Simulation summary

DFT (r2SCAN) gives Au3PSe4 (space group Pmn2_1) an E_form of 0.02 eV/atom.